DFT results

Within RPBE, the symmetric tilt grain boundary (30$\bar{3}$1)[1$\bar{2}$10] in hexagonal close-packed ruthenium (loading along the GB normal at 0 K, no Poisson relaxation, 60-site bicrystal cell, narrowest dimension 2.7 Å, GB separation 12 Å, cutoff 450 eV, strain from clean bicrystal length L$_{0}$, σ > 0 in tension) (remark: a lower structure of the boundary may exist; the cell's two boundaries interact) is found to have a normal stress at 0% elongation of 0.0 GPa, a normal stress at 3% elongation of 11.3 GPa, a normal stress at 6% elongation of 18.4 GPa, a normal stress at 9% elongation of 21.7 GPa, a normal stress at 12% elongation of 24.8 GPa and a normal stress at 13.5% elongation of 26.2 GPa.